Simulation summary

Q: What does r²SCAN give for W6SiAs in Pm-3, #200?
A: The calculated energy gap is 0.00 eV.

Task: estimate the r2SCAN+D3(BJ) result for ordered In0.25Ga0.75Se0.875S0.125 in P3m1, #156 ((0001) in-plane biaxial strain of -0.5%).
Answer: lattice parameter a 3.774 angstrom, lattice constant c 32.68 angstrom, calculated density 5.077 g/cc, mean distance to the closest neighbouring atom 2.480 angstrom, minimum distance from In to its nearest neighbors 2.589 angstrom and maximum distance from In to its first-shell neighbors 2.608 angstrom

Q: What does PBEsol give for ZrIr2Ga in P4/mmm, #123?
A: The formation energy from the elements is -0.70 eV/atom.

Q: What does SevenNet-l3i5 (machine-learned potential) give for Ni2Ge in P63/mmc?
A: The lowest q = 0 optical phonon frequency ν_opt (minus sign if imaginary) is 76.62 cm^-1.

Q: What does PBEsol give for Ag2In2Zr2Te5Se in Pm?
A: The bulk elastic modulus is 32 GPa.

Task: estimate the PBEsol result for Rb2MgHgF6 in Fm-3m.
Answer: Poisson's ratio ν_H in the Hill approximation 0.332, polycrystalline P-wave velocity 4.259 km s⁻¹, speed of sound (shear waves, polycrystal) 2.135 km s⁻¹ and elastic-constant Debye temperature T_D 284.6 K

Task: estimate the PET-OMat-S (machine-learned potential) result for La2GaZn2Ge in P-6m2.
Answer: G_H 33.23 GPa, E_VRH 84.51 GPa, elastic tensor component C11 116.7 GPa, elastic tensor component C12 42.31 GPa, elastic tensor component C13 46.71 GPa and elastic tensor component C33 68.15 GPa

Q: What does HSE06+D3 give for TaNb2Se6H3 in Cm, #8?
A: The maximum zone-centre phonon frequency ω_max of the modelled cell is 1348 cm^-1 and the energy of mixing ΔE_mix (reference states: TaSe2H and NbSe2H, both in space group R3m) is -0.976 meV/atom.

Task: estimate the PET-OMAD-S (machine-learned potential) result for TiWVC3 in P3m1 (remark: without LO-TO splitting).
Answer: highest optical phonon frequency at Γ 685 cm^-1

Task: estimate the LDA result for YAgAs in P63/mmc (on the lattice of YPdAs).
Answer: calculated energy gap 0.00 eV

Task: estimate the vdW-DF3-opt1 result for ordered BeSn0.5Si0.5P2 in I-4, #82 ((001) in-plane biaxial strain of +3%).
Answer: E(ε) − E(0) 14.67 meV/atom and ⟨σ_∥⟩ (tension positive) 4.197 GPa

Q: What does MS0 give for Y2ZrAl6 in P6/mmm, #191?
A: The volume is 19.9 Å3/atom.

Task: estimate the r2SCAN+rVV10 result for CdTiWO6 in P312, #149.
Answer: calculated energy gap 3.10 eV

Task: estimate the OFR2 result for Au2CdSnTe4 in I-42m, #121.
Answer: electronic DOS in a window of about ±0.2 eV centered on the Fermi energy 0.094 states/eV per atom

Q: What does rVV10 give for ZrSnPt3Se10 in P3m1 (at 1.5 GPa)?
A: The volume is 22.9 Å3/atom.

Q: What does r²SCAN give for HfIrCu in Cmcm, #63 ((010) in-plane biaxial strain of +1.6%)?
A: The lowest q = 0 optical phonon frequency ν_opt (minus sign if imaginary) is 83.31 cm^-1.